DFT results

Zr2CSn MAX phase (P63/mmc, No. 194), C_i× center, 32-atom host supercell by DFT (PBEsol) -> near-Fermi-level density of states (DOS, window half-width ≈ 0.4 eV) 0.364 states/eV per atom
Co1 Ni1 Si2 (Pmc21, No. 26), Sn_Si center (next to 4 Co, 2 Ni and 2 Si), 1 of 16 replaced by DFT-LDA -> near-Fermi-level density of states (DOS, window half-width ≈ 0.4 eV) 0.339 states/eV per atom
pyrite-type PdAs2, Cu_Pd center, 1 of 8 replaced by DFT (PBEsol) -> near-Fermi-level density of states (DOS, window half-width ≈ 0.4 eV) 0.290 states/eV per atom
Al2 N3 Ti1 (Pmmn, No. 59) by PBE+rVV10L -> near-Fermi-level density of states (DOS, window half-width ≈ 0.4 eV) 0.169 states/eV per atom
Hf5 N6 Zr1 (P-6m2, No. 187), B_N center (site 1 of 3), with 16.7% boron by DFT (PBEsol) -> near-Fermi-level density of states (DOS, window half-width ≈ 0.4 eV) 0.349 states/eV per atom
Mo2 O12 Re1 W1 (I4mm, No. 107) by DFT (PBE) -> near-Fermi-level density of states (DOS, window half-width ≈ 0.4 eV) 0.140 states/eV per atom
ordered W0.25Mo0.75N (P-3m1, No. 164), V_N× center (next to 3 Mo and 3 W), 32-atom host supercell by DFT (PBE) -> near-Fermi-level density of states (DOS, window half-width ≈ 0.4 eV) 0.426 states/eV per atom
L12 AlFe3, Fe_Al× center, 32-atom host supercell by DFT (PBEsol) -> near-Fermi-level density of states (DOS, window half-width ≈ 0.4 eV) 0.877 states/eV per atom, spin polarization P close to the Fermi level -21.63 %, M_tot per cell 56.5 Bohr magnetons, highest spin moment of any atom 2.417 Bohr magnetons
Al2 As1 Ga1 Sr1 (P3m1, No. 156), Cd_Ga center, 1 of 6 replaced by DFT (PBEsol) -> near-Fermi-level density of states (DOS, window half-width ≈ 0.4 eV) 0.301 states/eV per atom
ordered PtS0.6Se1.4 (P3m1, No. 156) by rev-vdW-DF2 -> near-Fermi-level density of states (DOS, window half-width ≈ 0.4 eV) 0.272 states/eV per atom
Hf1 Si6 Ta2 (C222, No. 21) by LAK -> near-Fermi-level density of states (DOS, window half-width ≈ 0.4 eV) 0.209 states/eV per atom
Ti3Ta3Ru4Cu2 (P-3m1), neutral Ru vacancy (8-fold site), 36-atom cell by r2SCAN meta-GGA -> near-Fermi-level density of states (DOS, window half-width ≈ 0.4 eV) 0.540 states/eV per atom
Cr1 Ge2 Si2 W1 (Amm2, No. 38), As_Si center (next to 3 Cr, 5 Ge and 2 W), 1 of 12 replaced by r²SCAN+rVV10 -> near-Fermi-level density of states (DOS, window half-width ≈ 0.4 eV) 0.194 states/eV per atom
C3 Si1 Ta4 (P63/mmc, No. 194), As_Si center, with 16.7% arsenic by DFT (PBE) -> near-Fermi-level density of states (DOS, window half-width ≈ 0.4 eV) 0.348 states/eV per atom
Cu3Au-type HfRh3, H_i× center, 32-atom host supercell by TPSS -> near-Fermi-level density of states (DOS, window half-width ≈ 0.4 eV) 0.808 states/eV per atom
C1 N1 Ti2 (P4/mmm, No. 123) by DFT (PBE) -> near-Fermi-level density of states (DOS, window half-width ≈ 0.4 eV) 0.303 states/eV per atom
N1 Zr1 (P63/mmc, No. 194) by rSCAN -> near-Fermi-level density of states (DOS, window half-width ≈ 0.4 eV) 0.256 states/eV per atom
ordered Hf0.5Ti0.5NbSi2 (R3m, No. 160), V_Nb× center (site 1 of 2), 32-atom host supercell by DFT (PBEsol) -> near-Fermi-level density of states (DOS, window half-width ≈ 0.4 eV) 0.531 states/eV per atom
Br3 Cs1 Sc1 (Pm-3m, No. 221) by SCAN -> near-Fermi-level density of states (DOS, window half-width ≈ 0.4 eV) 0.578 states/eV per atom
Nb1 S3 Te1 W1 (Pmm2, No. 25) by PBE+D3(BJ) -> near-Fermi-level density of states (DOS, window half-width ≈ 0.4 eV) 0.454 states/eV per atom
Hf3W3C5 (Cm), Ta substituting for Hf (site 1 of 2), 16.7% Ta by DFT (PBEsol) -> near-Fermi-level density of states (DOS, window half-width ≈ 0.4 eV) 0.353 states/eV per atom
Mo1 Re1 S4, free-standing 2D crystal by DFT (PBE) -> near-Fermi-level density of states (DOS, window half-width ≈ 0.4 eV) 0.416 states/eV per atom
Fe5 Mn1 Se6 (P-3m1, No. 164), In_Fe center (site 2 of 3), with 20% indium by vdW-DF-C09 -> near-Fermi-level density of states (DOS, window half-width ≈ 0.4 eV) 0.886 states/eV per atom, spin polarization P close to the Fermi level -11.37 %, M_tot per cell 5.206 Bohr magnetons, highest spin moment of any atom 3.140 Bohr magnetons
ordered Zr0.25Ti0.75Si (Pm, No. 6), V_Ti× center (site 2 of 3), 32-atom host supercell by DFT (PBE) -> near-Fermi-level density of states (DOS, window half-width ≈ 0.4 eV) 0.489 states/eV per atom